At the r2SCAN level, Pt7Co in Fm-3m (on the lattice of Ru7Co) shows a mean density of states in a window of roughly ±0.2 eV centred on EF of 0.989 states/eV per atom, a spin polarization near the Fermi level of -13.29 % and a largest atomic spin magnetic moment of 2.233 μB.
According to HSE06, MoAs2 (molybdenum diarsenide) in Cmc21 (under biaxial strain of +1% in the (001) plane) has a mean density of states in a window of roughly ±0.2 eV centred on EF of 0.099 states/eV per atom.
According to rVV10, Cr2OSBr2 in Pmmn has an E_f of -1.10 eV per atom.
At the HSE06+D3 level, C10H7F2NO3S in P-1 shows a calculated E_gap of 4.06 eV.